| compound | space group | system | theory | remark | result |
|---|---|---|---|---|---|
| orthorhombic NiTi$_2$O$_5$ | No. 63 | (0 0 1) slab, 4.9 Å film | HSE06 | - | conduction band minimum below the vacuum level 2.29 eV |
| tetragonal BaSrTe$_2$ | No. 123 | neutral antisite Sr on the Ba sublattice, 32-atom cell, from the pure elements | MACE-MPA-0 (machine-learned potential) | - | formation enthalpy 0.03 eV |
| trigonal TiWP$_2$ | No. 164 | - | SevenNet-l3i5 (machine-learned potential) | - | atomic volume 14.6 Å^3/atom |
| rhombohedral Ta$_4$Nb$_2$VC$_7$ | No. 160 | - | GAM | - | electronic density of states near the Fermi level (within about 0.4 eV) 0.382 states/eV per atom |
| Ca2CoC2N2 | C2/c | Mn substituting for Co, 1 in 4 | LDA | - | electronic density of states near the Fermi level (within about 0.4 eV) 0.259 states/eV per atom; total spin moment m$_s$ of the cell 0.000 μB; maximum site-projected spin moment 0.000 μB |
| tetragonal Ti$_5$Se$_4$ | No. 87 | (1 1 0) slab, 13.6 Å film | HSE06 | - | computed band gap 0.00 eV |
| Pd2Se3 | Cmcm | - | GW (G₀W₀@r2SCAN) | - | computed band gap 0.68 eV |
| rhombohedral CaScS$_2$ | No. 166 | Mg on the Ca site, 1 in 7 | TPSS | - | electronic density of states near the Fermi level (within about 0.4 eV) 0.418 states/eV per atom |
| monoclinic LiMgCl$_2$Br | No. 11 | (0 0 1) slab, 9.0 Å film | HISS+SOC | doubtful: it includes the strain energy of another functional's geometry | surface energy per unit area 0.22 J/m2 |
| orthorhombic Y$_3$Sc$_2$InN$_6$ | No. 65 | (0 1 0) slab, 21.3 Å film | vdW-DF-cx | doubtful: it includes the strain energy of another functional's geometry | surface energy per unit area 1.32 J/m2 |
| monoclinic Ga$_3$AlP$_2$Sb$_2$ | No. 5 | neutral Al-site vacancy, 32-atom cell, from the pure elements | r2SCAN | - | formation enthalpy 3.36 eV |
| TaCsP₂O₈ | #12 | N replacing O (N_O) (site 2 of 3), 1/24 substitution | r2SCAN | - | energy of substitution 5.46 eV |
| Ag2W2O7 | P-1 | Mo substituting for W (5-fold site), 1 in 8 | DD-PBE0+SOC | - | computed max. energy gap near E$_F$ 3.008 eV; computed E$_{gap}$ (HOMO-LUMO) 3.008 eV |
| ZrSnGeSiO8 | P1 | - | MACE-MPA-0 (machine-learned potential) | doubtful: the cell and its end members may not have kept one structure | Sn$_2$GeSiO$_8$–Zr$_2$GeSiO$_8$ mixing energy (C2 endmembers as reference) 9.904 meV per atom |
| orthorhombic Sc$_4$Zn$_6$SiGe | No. 42 | - | vdW-DF3-opt2 | - | computed band gap 0.00 eV |
| trigonal VWTaC$_3$ | No. 156 | - | WC | - | electronic density of states near the Fermi level (within about 0.4 eV) 0.491 states/eV per atom |
| monoclinic HgZn$_3$S$_3$Te | No. 8 | neutral S-site vacancy (site 3 of 3), 32-atom cell | RS-DDH | - | computed max. energy gap near E$_F$ 1.115 eV; computed E$_{gap}$ (HOMO-LUMO) 1.115 eV |
| rhombohedral In$_7$Te$_{10}$ | No. 155 | Mg on the In site (site 1 of 3), 1 in 14 | r2SCAN+rVV10 | doubtful: it includes the strain energy of another functional's geometry | energy of substitution 0.08 eV |
| tetragonal Nb$_2$Rh | No. 140 | (1 0 1) slab, 6.0 Å film | PBEsol | - | workfunction 4.37 eV |
| tetragonal Ir$_3$Ni | No. 123 | - | r2SCAN+rVV10 | - | atomic volume 13.2 Å^3/atom |
| monoclinic MnNiS$_4$ | No. 12 | 2D slab, 2 layers | rVV10 | - | computed band gap 0.00 eV |
| rhombohedral LiN$_3$ (lithium azide) | No. 166 | (11$\bar{2}$0) slab, 6.5 Å film | sX-LDA | - | computed lowest direct band-gap energy E$_{dir}$ 4.884 eV |
| Au3VSe4 | P-43m | Cl substituting for Se, 1 in 16 | PBEsol | - | computed E$_{gap}$ (HOMO-LUMO) 0.000 eV |
| monoclinic Mg$_7$In | No. 12 | neutral antisite In on the Mg sublattice (next to 2 In and 10 Mg), 32-atom cell | HSE06 | - | electronic density of states near the Fermi level (within about 0.4 eV) 0.358 states/eV per atom |